When a neutral Ca-on-Pt antisite defect (Ca_Pt) (site 3 of 4) in tetragonal Pt7HfCa2P3 (No. 119) (26-atom host supercell) is calculated with MVS, the density of states within about 0.4 eV of the Fermi level is 0.340 states/eV per atom.
We ran DFT-HSE06 on Al substituting for Sn (Al_Sn) (next to 3 Ge and 1 Si) in monoclinic Sn2Ge7Si3 (No. 8) (1/6 substitution) and found that its substitution energy is -0.13 eV.
When Sn substituting for Al (Sn_Al) (next to 6 Al, 2 Cu and 4 Mo) in orthorhombic Al10CuNiMo4 (No. 47) (1/20 substitution) is calculated with optPBE-vdW, the density of states within about 0.4 eV of the Fermi level is 0.424 states/eV per atom.
We ran SevenNet-0 (machine-learned potential) on Ba6Ru2N6O (R-3) and found that its bulk modulus is 34 GPa.
We ran DFT-PBEsol on a (100)-oriented surface of tetragonal AlCuNi2 (No. 119) (film 3.6 angstroms in thickness) and found that its work function is 4.55 eV.
We ran MACE-MPA-0 (machine-learned potential) on tetragonal Sn8Au2NiCo (No. 139) and found that its transverse speed of sound in a polycrystal is 1.500 km/s and its elastic Debye temperature is 176.3 K.
We ran PET-MAD-S 1.6 (machine-learned potential) on a neutral vacancy on the As sublattice (V_As) (site 1 of 2) in monoclinic Y6As3TeS2 (No. 12) (36 atoms per supercell, pure elements as reference) and found that its defect formation energy is 3.68 eV.
We ran SCAN0 on a neutral vacancy on the Cl sublattice (V_Cl) (site 1 of 3) in monoclinic MoOCl3 (No. 5) (30-atom host supercell) and found that its net spin moment of the cell is 7 μB.
We ran DFT-PBEsol on a (010)-oriented surface of monoclinic Sn2Au2Sr (No. 11) (film 6.9 angstroms in thickness) and found that its work function is 3.88 eV.
We ran DFT-r2SCAN on a (10-10)-oriented surface of hexagonal Al3CuNb2 (No. 194) (film 8.8 angstroms in thickness) and found that its surface energy is 2.25 J/m².
We ran DFT-r2SCAN on cubic Mn2As (No. 216) (remark: doubtful) and found that its energy of formation is 0.10 eV per atom.
We ran DFT-r2SCAN on a neutral vacancy on the Pt sublattice (V_Pt) in tetragonal Cu6Pt (No. 139) (35-atom simulation cell, Pt-rich chemical potentials) and found that its defect formation energy is 1.58 eV.
When In2Ga2ZnCuO8 (Pm) is calculated with DFT-r2SCAN, the density is 6.359 g/cm³, the mean distance to the nearest neighbour is 1.973 Å, the lattice constant a is 5.818 Å, the lattice constant b is 3.363 Å, the lattice constant c is 8.570 Å and the β of the conventional cell is 102.9 °.
We ran PET-MAD-S 1.6 (machine-learned potential) on a neutral vacancy on the Mo sublattice (V_Mo) (site 1 of 2) in monoclinic Mo2TiHfN2 (No. 6) (24 atoms per supercell, pure elements as reference) and found that its defect formation energy is 2.19 eV.
We ran DFT-HSE06 on Al substituting for Sn (Al_Sn) in orthorhombic SnAgScS4 (No. 74) (1/4 substitution) and found that its calculated widest gap near the Fermi level is 1.042 eV.
When a (110)-oriented surface of orthorhombic PbCa3H2 (No. 63) (film 20.8 angstroms in thickness) is calculated with DFT-r2SCAN, the ionization potential is 2.95 eV.